Computed values

| Crystal | Symmetry | System | Theory | Remark | Defect formation energy [eV] |
|---|---|---|---|---|---|
| WSeTe | - | neutral W monovacancy in a sheet, 36 atoms per supercell, pure elements as reference | MACE-MPA-0 (machine-learned potential) | - | 1.33 |
| ordered Sc0.375Ga0.125Al0.5N | R-3m, #166 | neutral N monovacancy (next to 3 Al and 3 Sc), 32 atoms per supercell, pure elements as reference | rev-vdW-DF2 | doubtful: it includes the strain energy of another functional's geometry | 4.36 |